When GeTaS4 (space group #121) is calculated with r²SCAN+rVV10, the density ρ is 4.34 g cm⁻³, the decomposition energy (negative if stable) is 223 meV/atom, the atomisation energy per atom is 4.70 eV per atom and the total DOS at the Fermi energy is 0.25 per eV per atom. When Bi2IrTe5 (space group #2) is calculated with r2SCAN, the density ρ is 7.74 g cm⁻³, the decomposition energy (negative if stable) is 48 meV/atom, the atomisation energy per atom is 3.13 eV per atom and the total DOS at the Fermi energy is 0.22 per eV per atom. When zirconyl carbonate (space group #62) is calculated with r²SCAN+rVV10, the density ρ is 3.65 g cm⁻³, the decomposition energy (negative if stable) is 72 meV/atom and the atomisation energy per atom is 6.70 eV per atom. When TiCoPd2 (space group P4mm) is calculated with PBEsol, the density ρ is 9.92 g cm⁻³, the decomposition energy (negative if stable) is 21 meV/atom and the total DOS at the Fermi energy is 0.45 per eV per atom. We ran r2SCAN on Lu3Fe6Ge2SiC3 (space group #63) and found that its density ρ is 8.81 g cm⁻³, its decomposition energy (negative if stable) is 16 meV/atom, its atomisation energy per atom is 5.47 eV per atom and its total DOS at the Fermi energy is 0.27 per eV per atom. When CsGe (space group I41/acd) is calculated with r2SCAN, the density ρ is 4.37 g cm⁻³, the decomposition energy (negative if stable) is 12 meV/atom and the atomisation energy per atom is 2.59 eV per atom. As measured, CsGe (cubic, P-43n) has a density of 4.28 g/cm³. When Sc7N (space group #164) is calculated with r2SCAN, the density ρ is 3.19 g cm⁻³, the decomposition energy (negative if stable) is 15 meV/atom, the atomisation energy per atom is 4.66 eV per atom and the total DOS at the Fermi energy is 0.65 per eV per atom. We ran r2SCAN on WIr3Si4 (space group Pmc21) and found that its density ρ is 12.88 g cm⁻³, its decomposition energy (negative if stable) is 108 meV/atom, its atomisation energy per atom is 6.51 eV per atom and its total DOS at the Fermi energy is 0.33 per eV per atom. We ran r2SCAN on Au2GaSi2 (space group #11) (spin polarization neglected) and found that its density ρ is 9.03 g cm⁻³, its atomisation energy per atom is 3.89 eV per atom and its total DOS at the Fermi energy is 0.192 per eV per atom. When LaCr3 (space group #139) is calculated with r2SCAN, the density ρ is 6.04 g cm⁻³, the decomposition energy (negative if stable) is 51 meV/atom, the atomisation energy per atom is 3.55 eV per atom and the total DOS at the Fermi energy is 0.45 per eV per atom. When Zr2Mn5Sn3 (space group I4/mmm) is calculated with r2SCAN, the density ρ is 7.08 g cm⁻³, the decomposition energy (negative if stable) is 22 meV/atom, the atomisation energy per atom is 3.99 eV per atom and the total DOS at the Fermi energy is 0.46 per eV per atom. When pentlandite nonacobalt octasulfide is calculated with r2SCAN, the density ρ is 5.68 g cm⁻³, the decomposition energy (negative if stable) is 50 meV/atom, the atomisation energy per atom is 4.32 eV per atom and the total DOS at the Fermi energy is 0.30 per eV per atom. In experiments on it, the density is 5.34 g/cm³ (pentlandite, X-ray cell) and the cohesive energy is 4.23 eV per atom.